Calculated properties

DD-PBE0 on HSE06 geometries run on GaInO4Zn (space group P2/m, monoclinic), tungsten-for-indium substitution neighboring a gallium vacancy (W_In–V_Ga), Ga and Zn ordered in rows, charge -1, spin 1/2, on the In site with 6 O at a mean 2.19 Å, about C1 symmetry, nucleus: Zn with 4 O at 1.96 to 2.01 Å, 3.62 Å from the atom with the most spin (remark: sensitive to the k-mesh; the isotropic part lacks core polarization) finished: isotropic ⁶⁷Zn hyperfine coupling a = 5.15 MHz, axial ⁶⁷Zn hyperfine coupling b (A∥ = a + 2b) = 0.28 MHz
PBEsol on HSE06 geometries run on OZn, silver-for-zinc substitution neighboring a magnesium-for-zinc substitution (Ag_Zn–Mg_Zn), charge +1, spin 1, about C1 symmetry, nucleus: Zn with 4 O at 1.95 to 2.02 Å, 3.41 Å from the atom with the most spin (remark: the isotropic part lacks core polarization) finished: isotropic ⁶⁷Zn hyperfine coupling a = -3.94 MHz, axial ⁶⁷Zn hyperfine coupling b (A∥ = a + 2b) = -0.70 MHz